DFT results

formula, system, method, remark, binding energy of the reactant to the surface (negative if bound) [eV], overall reaction energy (isolated reactants to isolated products) [eV], final-state energy relative to the separated reactants (products still adsorbed) [eV], desorption energy of the gas-phase product [eV]
Si(111):H (1 H per top Si), "etch step (*Si)GeHCl2 + HCl(g) → *SiH + GeHCl3(g) (HCl breaking the last Ge-Si back bond), simulation box with 1.15 nm² in-plane area", HSE06-D3(BJ)//r2SCAN+rVV10, not checked against measurements, -0.27, 0.20, -0.19, 0.39
low-cristobalite SiO2(101) carrying 4.9 single silanol (≡Si–OH) sites per nm², "etch step (*O)Si(CH3)3 + HF(g) → *OH + SiF(CH3)3(g) (HF breaking the last Si-O back bond), simulation box with 1.63 nm² in-plane area", RPBE//r2SCAN+rVV10, not checked against measurements, -0.28, -0.52, -0.46, -0.06